r2SCAN run on Sr3Ca3HfO8 (C2/m), -1% uniaxial strain along [001] finished: computed minimum direct band gap = 4.422 eV